First-principles data

Task: estimate the PBE result for Sn$_2$Cu$_3$Ag$_3$ in Pmm2, orthorhombic.
Answer: atomic volume 17 Å³ per atom

Q: What does PBEsol give for CuIr in Cmmm, orthorhombic?
A: The atomic volume is 13 Å³ per atom.